Computed values

As measured, SrF2 (Fm-3m) has a highest zone-centre phonon of 383 cm⁻¹ (fluorite, 300 K). strontiofluorite (SrF₂) was studied in BEEF-vdW (remark: without LO-TO splitting), where its highest phonon wavenumber at q = 0 (without LO–TO splitting) equals 266 1/cm.